Crystal & System & Theory & Remark & Energy relative to AbCaB CbAcB stacking [meV per unit cell] \\
\hline
antiparallel bilayer of Bi2SeTe2 midway between AbCaB CbAcB and AbCaB AcBaC stacking & sites labeled bottom to top, uppercase for anions and lowercase for cations & HSE06-D3(BJ) on r2SCAN+rVV10 geometries & not checked against measurements; sensitive to the layer spacing, which this method didn't relax & 44.44 \\